Computed values

Crystal & Symmetry & Method & Result \\
\hline
CaNi5H7 & P63mc & DFT (r2SCAN) & volume 8 Å³/atom \\
rhombohedral CdK4P2 & No. 166 & HSE06 under pressure (with r²SCAN's cells and pressures) & least direct HSE06 gap's slope with the logarithm of the volume -2.57 eV \\